{"formula": "C", "sg": "Fd-3m", "case": "nitrogen–vacancy centre (N_C–V_C), μ_tot(q = +1) = 0 μB, μ_tot(q = 0) = 1 μB", "xc": "HSE06", "remark": "may be a broken-symmetry spin state; such energies were too low in their lab check", "vertical emission energy if radiative (electron capture at charge +1) [eV]": 4.30, "vertical photoionization energy (electron release from charge 0) [eV]": 4.55, "vertical emission energy if radiative (hole capture at charge 0) [eV]": 0.75, "vertical photoionization energy (hole release from charge +1) [eV]": 0.99}
{"formula": "low quartz (SiO2)", "case": "Ge–H defect pair (Ge_Si–H_i), μ_tot(q = 0) = 1 μB, μ_tot(q = -1) = 0 μB", "xc": "HISS", "remark": "it has rearranged away from the named sites; one charge is never the lowest (negative U); such values missed their lab check", "vertical emission energy if radiative (electron capture at charge 0) [eV]": 1.70, "vertical photoionization energy (electron release from charge -1) [eV]": 5.39, "vertical emission energy if radiative (hole capture at charge -1) [eV]": 3.58, "vertical photoionization energy (hole release from charge 0) [eV]": 7.28}
{"formula": "hexagonal La2O3", "case": "C at the O position (C_O), M_tot = 1 μ_B at q = +1, M_tot = 2 μ_B at q = 0, metastable state at q = 0", "xc": "DD-r2SCAN", "remark": "one charge is never the lowest (negative U); the host also self-traps holes; such values missed their lab check", "vertical emission energy if radiative (hole capture at charge 0) [eV]": 3.67}
{"formula": "monoclinic ZrO2", "sg": "P2_1/c", "case": "C at the O position (C_O), O site, CN = 3 (Zr), d_avg = 2.09 Å, M = 2 μB (q = +2), 1 μB (q = +1), metastable at q = +2", "xc": "HISS", "remark": "one charge is never the lowest (negative U); the host also self-traps holes; such values missed their lab check", "vertical emission energy if radiative (hole capture at charge +1) [eV]": 2.32, "vertical photoionization energy (hole release from charge +2) [eV]": 4.44}
{"formula": "monoclinic HfO2", "case": "W interstitial (W_i), μ_tot(q = +2) = 0 μB, μ_tot(q = +1) = 1 μB", "xc": "r²SCAN", "remark": "the host also self-traps holes; such energies were too low in their lab check", "vertical emission energy if radiative (hole capture at charge +1) [eV]": 1.85, "vertical photoionization energy (hole release from charge +2) [eV]": 4.37}
{"formula": "4H-SiC", "sg": "P6_3mc", "case": "vanadium at the Si position next to a missing Si atom, Si(h) and Si(k) sites, total magnetization 1 μ_B (q = 0) and 2 μ_B (q = -1)", "xc": "HISS", "remark": "the same atoms are lower as another defect; the spin is unsure; may be a broken-symmetry spin state; such values missed their lab check", "vertical emission energy if radiative (electron capture at charge 0) [eV]": 1.40, "vertical photoionization energy (electron release from charge -1) [eV]": 2.01, "vertical emission energy if radiative (hole capture at charge -1) [eV]": 1.67, "vertical photoionization energy (hole release from charge 0) [eV]": 2.28}
{"formula": "tetragonal SrTiO3", "sg": "I4/mcm", "case": "Ag on Ti's site, net spin 1 μB at charge -2 and 0 μB at charge -3", "xc": "HISS", "remark": "depends on the cell's size; may include a distortion of the host itself; such values missed their lab check", "vertical emission energy if radiative (electron capture at charge -2) [eV]": 0.23, "vertical photoionization energy (electron release from charge -3) [eV]": 2.54, "vertical emission energy if radiative (hole capture at charge -3) [eV]": 1.52, "vertical photoionization energy (hole release from charge -2) [eV]": 3.83}
{"formula": "HfZrO4", "sg": "Pc", "case": "Sb on Hf's site, net spin 0 μB at charge -3 and 1 μB at charge -4, in a metastable form at charge -4", "xc": "HSE06", "remark": "one charge is never the lowest (negative U); the same atoms are lower as another defect; the host also self-traps holes; such energies were too low in their lab check", "vertical emission energy if radiative (hole capture at charge -4) [eV]": 4.03}
{"formula": "diamond cubic Si", "case": "Au–Si defect pair (Au_Si–Si_i), M_tot = 1 μ_B at q = 0, M_tot = 0 μ_B at q = -1, metastable state at q = 0", "xc": "DD-r2SCAN", "remark": "it has rearranged away from the named sites; one charge is never the lowest (negative U); such values missed their lab check", "vertical emission energy if radiative (electron capture at charge 0) [eV]": 0.14, "vertical photoionization energy (electron release from charge -1) [eV]": 0.86, "vertical emission energy if radiative (hole capture at charge -1) [eV]": 0.29, "vertical photoionization energy (hole release from charge 0) [eV]": 1.01}
{"formula": "rhombohedral AlLaO3", "sg": "R-3c", "case": "Cr at the Al position (Cr_Al), μ_tot(q = +1) = 2 μB, μ_tot(q = 0) = 3 μB", "xc": "DD-r2SCAN", "remark": "such values missed their lab check", "vertical emission energy if radiative (electron capture at charge +1) [eV]": 3.59, "vertical photoionization energy (electron release from charge 0) [eV]": 5.63, "vertical emission energy if radiative (hole capture at charge 0) [eV]": 0.61, "vertical photoionization energy (hole release from charge +1) [eV]": 2.65}
{"formula": "alpha-Al2O3", "sg": "R-3c", "case": "Zn on Al's site next to interstitial H, net spin 1 μB at charge +1 and 0 μB at charge 0", "xc": "HSE06", "remark": "such energies were too low in their lab check", "vertical emission energy if radiative (electron capture at charge +1) [eV]": 6.08, "vertical photoionization energy (hole release from charge +1) [eV]": 2.03}
{"formula": "wurtzite GaN", "sg": "P63mc", "case": "B on Ga's site next to a vacancy of N, net spin 1 μB at charge +2 and 0 μB at charge +1, in a metastable form at charge +1", "xc": "DD-r2SCAN", "remark": "one charge is never the lowest (negative U); such values missed their lab check", "vertical emission energy if radiative (electron capture at charge +2) [eV]": 1.68, "vertical photoionization energy (electron release from charge +1) [eV]": 3.68, "vertical photoionization energy (hole release from charge +2) [eV]": 2.01}
{"formula": "c-In2O3", "case": "Mn at the In position (Mn_In), In site, CN = 6 (O), d_avg = 2.18 Å, M = 3 μB (q = +1), 4 μB (q = 0), metastable at q = 0", "xc": "r²SCAN", "remark": "one charge would lose its carrier to a band; the host also self-traps holes; such energies were too low in their lab check", "vertical emission energy if radiative (hole capture at charge 0) [eV]": 0.69}
{"formula": "zinc blende GaP", "case": "Ir at the Ga position (Ir_Ga), μ_tot(q = +2) = 0 μB, μ_tot(q = +1) = 1 μB", "xc": "HISS", "remark": "such values missed their lab check", "vertical emission energy if radiative (electron capture at charge +2) [eV]": 2.08, "vertical photoionization energy (electron release from charge +1) [eV]": 2.51, "vertical photoionization energy (hole release from charge +2) [eV]": 0.46}
{"formula": "β-Si3N4", "sg": "P6_3/m", "case": "O–O defect pair (O_N–O_i), on N bonded to 3 Si at 1.73 Å on average, magnetization 1 μB per cell at charge 0 and 0 μB per cell at charge -1", "xc": "r²SCAN", "remark": "such energies were too low in their lab check", "vertical emission energy if radiative (electron capture at charge 0) [eV]": 2.94, "vertical photoionization energy (hole release from charge 0) [eV]": 2.04}
{"formula": "c-BN", "case": "Ti at the B position (Ti_B), μ_tot(q = +1) = 0 μB, μ_tot(q = 0) = 1 μB", "xc": "HISS", "remark": "such values missed their lab check", "vertical emission energy if radiative (electron capture at charge +1) [eV]": 2.65, "vertical photoionization energy (electron release from charge 0) [eV]": 3.80, "vertical emission energy if radiative (hole capture at charge 0) [eV]": 2.85, "vertical photoionization energy (hole release from charge +1) [eV]": 4.00}
{"formula": "wurtzite AlN", "sg": "P6_3mc", "case": "Be–vacancy defect pair (Be_Al–V_N), μ_tot(q = +2) = 0 μB, μ_tot(q = +1) = 1 μB", "xc": "DD-r2SCAN", "remark": "such values missed their lab check", "vertical emission energy if radiative (electron capture at charge +2) [eV]": 3.24, "vertical photoionization energy (electron release from charge +1) [eV]": 5.94, "vertical emission energy if radiative (hole capture at charge +1) [eV]": 0.71, "vertical photoionization energy (hole release from charge +2) [eV]": 3.40}
{"formula": "cassiterite (SnO2)", "case": "Tc at the Sn position (Tc_Sn), μ_tot(q = +1) = 2 μB, μ_tot(q = 0) = 3 μB", "xc": "DD-r2SCAN", "remark": "such values missed their lab check", "vertical emission energy if radiative (electron capture at charge +1) [eV]": 1.27, "vertical photoionization energy (electron release from charge 0) [eV]": 3.09, "vertical emission energy if radiative (hole capture at charge 0) [eV]": 0.90, "vertical photoionization energy (hole release from charge +1) [eV]": 2.72}
{"formula": "rutile TiO2", "sg": "P42/mnm", "case": "Pt on Ti's site, net spin 1 μB at charge +1 and 0 μB at charge 0", "xc": "HISS", "remark": "depends on the cell's size; such values missed their lab check", "vertical emission energy if radiative (electron capture at charge +1) [eV]": 2.05, "vertical photoionization energy (electron release from charge 0) [eV]": 4.10}